First-principles data

| Crystal | Case | Theory | Remark | Harmonic wavenumber (intensity-weighted mean) [cm-1] |
|---|---|---|---|---|
| (101) surface of α-cristobalite SiO2 with 4.9 Q³ silanols/nm² | band of the rock of CH3 bonded to Si (mixed with the antisymmetric Si-C stretch of CH3 bonded to Si; the 2nd highest in wavenumber of 3 such; 2 modes per cell) at the reacting site before the step O-SiMe3* + ZnEt2 → O-ZnEt* + SiMe3Et (earlier: SiMe3(NMe2) binds at O-H and loses NMe2 as HNMe2), 1.6 nm² cell | PBEsol | such values missed their lab check in r2SCAN+rVV10 | 740 |